Li4TiFe3O8 (C2/m) was studied in PBE+U, where its volume per atom equals 9.5 Å3/atom.